Simulation summary

When Rb2Bi2S3F2 [C2/m] is calculated with HSE, the calculated Eg is 2.1 eV. When Ni₃VTe₂S₂ [Cmm2] is calculated with r²SCAN, the shortest V–S bond length is 2.19 Å, the shortest Ni–S bond length is 2.22 Å and the shortest Ni–Te bond length is 2.51 Å. When La5Mg2 [C2/m] is calculated with r²SCAN, the shortest La–Mg bond length is 3.41 Å. We ran r²SCAN on Ta₃Zn₂N [P4₁32] and found that its shear modulus G is 133 GPa, its Young's modulus (Y) is 334 GPa, its Poisson coefficient is 0.25, its crystal density is 13.6 g/cm³, its hydrostatic bulk modulus is 224 GPa and its universal elastic anisotropy index is 0.02.